Computed values

crystal  space group  case  method  remark  result  measured
Ga3NSb2  #44  -  DFT (PBE)  doubtful  DOS within ~0.2 eV of EF 0.113 states/eV per atom  -
Ti4CN3  Cmmm  -1% biaxial strain in the (001) plane  CHGNet 0.3.0 (machine-learned potential)  -  average volume per atom 10 Å³ per atom  -
tetragonal rutile SnO2  -  +3% biaxial strain in the (001) plane, other dimensions held  PET-OMat-S (machine-learned potential)  -  wavenumber of the lowest-lying optical phonon at the Brillouin zone centre (negative if imaginary) 136.6 1/cm  -
orthorhombic TiBaO3  -  -0.75% biaxial strain in the (010) plane  DFT (PBEsol)  -  calculated minimum direct band gap 2.358 eV  unstrained TiBaO3 (tetragonal, P4mm): smallest direct gap = 3.05 eV (single crystal, 298 K, from k^2 extrapolation, optical absorption edge)
Ti2NiMnO6  #146  -  DFT (PBEsol)  -  average volume per atom 10 Å³ per atom  -
Sn3SrBa2O9  #123  -1.5% biaxial strain in the (001) plane  DFT (PBEsol)  -  average volume per atom 14 Å³ per atom  -
GaYO3  #140  -  DFT (PBE)  -  me* 0.82 m₀  -
Zn3GeO4  #160  -  rev-vdW-DF2  doubtful: the gap is so narrow that the bands may be inverted  orientationally averaged effective hole mass (harmonic average) 3.229 m₀  -